Computed values

Within r2SCAN, Ca₂Eu₂In₂N (I4₁/amd, #141) is found to have a formation energy of -0.78 eV per atom.
Within r2SCAN, a (0001)-oriented Pt₂Ag₃ surface (R3̄m, #166) is found to have a r²SCAN adsorption energy of O of 2.24 eV, an E_ads of CO (r2SCAN) of -0.25 eV and a difference in adsorption energy (O minus CO) at the r2SCAN level of 2.494 eV.